First-principles data

When rhombohedral Cu3VSeS3 (R3m) (biaxially strained by +2.25% in the (0001) plane, cell otherwise fixed) is calculated with GGA-PBEsol, the strain energy is 5.602 meV atom⁻¹ and the average of the two in-plane principal stresses (tension taken as positive) is 2.189 GPa.
We ran rigid-ion Morse (force field) on monoclinic Sc2TiSiO7 (Cm) (under uniaxial strain of +1% in the [100] direction, other dimensions fixed) and found that its strain energy is 0.741 meV atom⁻¹ and its uniaxial normal stress (compression negative) is 1.853 GPa.
When dolomite (CaMgC2O6) ((0001) plane strained biaxially by -3.6%) is calculated with GGA-PBEsol, the strain energy is 19.29 meV atom⁻¹ and the average of the two in-plane principal stresses (tension taken as positive) is -7.958 GPa.
We ran non-SCC DFTB (tight binding) on orthorhombic SiO2 (Pna21) (uniaxially strained by +0.8% along [001]) and found that its strain energy is 0.204 meV atom⁻¹ and its uniaxial normal stress (compression negative) is 0.594 GPa.